formula  space group  system  experiment  functional  remark  result
trigonal ZrPt2S5Se  P3m1, #156  cell parameters taken from TiPt2S5Se  -  rVV10  doubtful: the gap is so narrow that the bands may be crossed or inverted  computed band gap 0.13 eV
orthorhombic ZrNbO4F  P222_1, #17  -  -  SevenNet-l3i5 (machine-learned potential)  -  formation energy -2.97 eV per atom
tetragonal CuGaI4  I-4, #82  P = 2 GPa  -  HSE06 hybrid DFT  without LO-TO splitting  highest zone-center phonon frequency 224 cm⁻¹
B2 NiMn  -  +3% strain applied along the [111] axis  unstrained NiMn (L1_0, P4/mmm): band gap 0 eV (a metal, no gap)  HISS  -  computed band gap 0.00 eV